Computed values

SevenNet-l3i5 (machine-learned potential) run on orthorhombic Mg14SiPb (space group No. 38) finished: V/N = 22.7 Å³ per atom
MACE-MPA-0 (machine-learned potential) run on ZnHfO3 (space group R3c) (remark: doubtful) finished: V/N = 12.1 Å³ per atom
PBE+D4 run on rhombohedral Al2TeSe (space group No. 160) finished: V/N = 27.4 Å³ per atom
MACE-MPA-0 (machine-learned potential) run on wurtzite AlP (space group P63mc) finished: V/N = 20.8 Å³ per atom